{"formula": "Au (gold)", "sg": "Fm-3m, #225", "case": "vacancy-mediated jump of one Co solute atom into an adjacent vacant Au site, d = 2.92 Å, Δ(x, y, z) = (0, 0.5, 0.5) in fractional coordinates", "xc": "RPBE", "remark": "not checked against measurements", "energy barrier [eV]": 0.52}